Computed values

With r²SCAN, we obtain for Cd₂ZnTe₃ (#156) (-0.5% biaxial strain in the (0001) plane) (remark: without LO-TO splitting) a highest optical phonon frequency at Γ of 179 cm⁻¹.
With GGA-PBEsol, we obtain for MgHg5Se4Te2 (P3m1) (+2% biaxial strain in the (0001) plane, other dimensions held) (remark: without LO-TO splitting) a highest optical phonon frequency at Γ of 227 cm⁻¹.
Calculations on V₃Cr₂W₇ (#71) (+3.6% biaxial strain in the (100) plane, other dimensions held) with PET-OMAD-S (machine-learned potential) (remark: without LO-TO splitting) yield a highest optical phonon frequency at Γ of 267 cm⁻¹.
With HSE, we obtain for Ga₂Al₂N₃As (#156) (at 10 GPa) (remark: without LO-TO splitting) a highest optical phonon frequency at Γ of 755 cm⁻¹.
With r²SCAN, we obtain for SrAg₂Se₂ (#164) (remark: without LO-TO splitting) a highest optical phonon frequency at Γ of 165 cm⁻¹.
With PET-OMat-S (machine-learned potential), we obtain for CdZn₆S₇ (#160) (+5.4% shear strain between [11-20] and [0001]) (remark: without LO-TO splitting) a highest optical phonon frequency at Γ of 330 cm⁻¹.
Calculations on PbSO (P21212) with rVV10 (remark: without LO-TO splitting) yield a highest optical phonon frequency at Γ of 490 cm⁻¹.
Calculations on ZrVSn (#139) with PET-OMat-S (machine-learned potential) (remark: without LO-TO splitting) yield a highest optical phonon frequency at Γ of 268 cm⁻¹.
With GGA-PBEsol, we obtain for L12 CrPd₃ (remark: not the ground state; without LO-TO splitting) a highest optical phonon frequency at Γ of 229 cm⁻¹.
With MACE-MPA-0 (machine-learned potential), we obtain for Cd4SSe3 (R3m) (remark: without LO-TO splitting) a highest optical phonon frequency at Γ of 252 cm⁻¹.
Calculations on NiCuPb2 (P-3m1) (on the lattice of NiCuSb2) with HSE (remark: without LO-TO splitting) yield a highest optical phonon frequency at Γ of 221 cm⁻¹.
With PET-OMat-S (machine-learned potential), we obtain for RuCuBi₂O₆ (#146) (at 6 GPa) (remark: not the ground state; without LO-TO splitting) a highest optical phonon frequency at Γ of 590 cm⁻¹.
Calculations on MoTiSiGe3 (C2) (-2.25% biaxial strain in the (010) plane, other dimensions held) with PET-MAD-S 1.6 (machine-learned potential) (remark: without LO-TO splitting) yield a highest optical phonon frequency at Γ of 380 cm⁻¹.
Calculations on KTlTeSe₄ (#8) with GGA-PBEsol (remark: without LO-TO splitting) yield a highest optical phonon frequency at Γ of 233 cm⁻¹.
With PET-OMat-S (machine-learned potential), we obtain for Ta₇Mo (#65) (-2.4% biaxial strain in the (010) plane, other dimensions held) (remark: without LO-TO splitting) a highest optical phonon frequency at Γ of 207 cm⁻¹.
Calculations on Y₂CoZnC (#123) with HSE (remark: without LO-TO splitting) yield a highest optical phonon frequency at Γ of 754 cm⁻¹.